Simulation summary

formula  symmetry  case  theory  remark  result
Cu2I4Mg  I-42m  -  PET-MAD-S 1.6 (machine-learned potential)  -  B0 22 GPa
LiO3  Imm2  (010) surface, 12.4 Å film  PET-OMat-S (machine-learned potential)  -  E_surf 0.3 J m-2
P2RuSc6  P-62m  (10-10) surface, 18.5 Å thick layer  HSE06 hybrid DFT  -  DOS near EF (about ±0.2 eV) 0.654 states/eV per atom
Pt2Te  P6_3/mmc  (0001) surface, 8.7 Å thick layer  DFT (PBEsol)  -  work function φ 5.2 eV
AlHfNTi2  Cmcm  -  vdW-DF3-opt2  -  DOS near EF (about ±0.4 eV) 0.585 states/eV per atom
LaAlPbGe  P3m1  -  SevenNet-0 (machine-learned potential)  -  S-wave velocity of the polycrystalline material 0.939 km/s; Debye temperature (elastic) 105.8 K
Ni4O5Zn  C2/m  (1 0 0) surface, 4.3 Å thick layer  DFT (PBEsol)  not the ground state; doubtful: the cells may be in different spin or electronic states, so their differences needn't come from the stated change  DOS near EF (about ±0.2 eV) 0.748 states/eV per atom
Co2Ni2InSb  P-6m2  (11-20) surface, 6.4 Å film  r2SCAN meta-GGA  not the ground state  total magnetic moment per atom 0.6 Bohr magnetons per atom
orthorhombic AgCNS  -  Te substituting for Ag (Te_Ag), site fraction 1/8  AM05  -  cell spin magnetic moment 0.967 Bohr magnetons; maximum spin magnetic moment on a single atom 0.223 Bohr magnetons
GaIrTiZn  F-43m  -  DFT (PBEsol)  -  lowest zone-center optical phonon frequency (negative if imaginary) 118.5 cm^-1
Ba2TlPCl2  P-6m2  (11-20) surface, 8.9 Å film  WC  doubtful: it includes the strain energy of another functional's geometry  E_surf 0.4 J m-2
SrRh2As2  I4/mmm  -  PBEsol+DMFT  -  largest long-lived d-shell local moment in the paramagnetic state 0.099 Bohr magnetons; maximum instantaneous local moment of a d shell 1.206 Bohr magnetons; quasiparticle mass enhancement 1.092
CuGa2Pd3  Ibam  (0 1 0) surface, 6.6 Å thick layer  HSE12s  -  work function φ 4.7 eV
Ta6VFe  I4/mmm  (100) surface, 4.5 Å film  HSE06 hybrid DFT  -  computed band gap Eg 0.0 eV
Sc6SiSn2  P-62m  (10-10) surface, 6.6 Å thick layer  HSE06 hybrid DFT  -  work function φ 3.6 eV
AsSn2Te  P-3m1  Cl substituting for Te (Cl_Te) (site 2 of 2), site fraction 1/9  r2SCAN meta-GGA  -  substitutional energy -1.0 eV
AlO4W  C2/m  vanadium substituting for Al, site fraction 1/8  r2SCAN meta-GGA  -  lattice constant a 9.175 Å; unit cell dimension b 5.719 Å; c 4.587 Å; mean dopant–neighbour distance over the 6 closest atoms 1.998 Å; ΔV_atom/V_atom 1.254 %
As2Ga2InSb  Imm2  (1 0 0) surface, 8.4 Å thick layer  HLE17  -  computed band gap Eg 1.2 eV
cubic Laves phase Co2Yb  -  -  r2SCAN meta-GGA  -  DOS near EF (about ±0.4 eV) 2.228 states/eV per atom; spin polarisation near the Fermi level -74.60 %; maximum spin magnetic moment on a single atom 1.726 Bohr magnetons
ScAlGe  P4/nmm  (100) surface, 15.4 Å film  BEEF-vdW  doubtful: it includes the strain energy of another functional's geometry  E_surf 1.2 J m-2
Mo3Nb2W4  P-3m1  neutral W on the Mo site (W_Mo) (next to 8 W), pure-element reservoirs, 36-atom supercell  SOGGA  doubtful: it includes the strain energy of another functional's geometry  E_form -0.1 eV
vanadyl phosphate  -  neutral vacant vanadium site (Va_V) in a sheet, 28 atoms per supercell  r2SCAN meta-GGA  -  cell spin magnetic moment 1 Bohr magnetons; maximum spin magnetic moment on a single atom 0.333 Bohr magnetons
B2Hf2Mn  P4/mbm  (1 0 1) surface, 5.8 Å thick layer  HSE06 hybrid DFT  -  total magnetic moment per atom 0.5 Bohr magnetons per atom
L10 AuCu  -  Mn substituting for Cu (Mn_Cu), site fraction 1/16  DFT-LDA  -  DOS near EF (about ±0.4 eV) 0.303 states/eV per atom; spin polarisation near the Fermi level -9.90 %; cell spin magnetic moment 4.245 Bohr magnetons; maximum spin magnetic moment on a single atom 3.841 Bohr magnetons